Simulation summary

| compound | symmetry | case | functional | E_ads of COOH (RPBE) [eV] | E_ads of HCOO (RPBE) [eV] | difference in adsorption energies ΔΔE_ads(COOH − HCOO) at the RPBE level [eV] |
|---|---|---|---|---|---|---|
| W6Fe7 | R-3m | (0001) surface | RPBE | -1.77 | -2.14 | 0.368 |
| GdCd2Sn(111) surface | P4/mmm | slab: large | RPBE | -0.80 | -2.03 | 1.232 |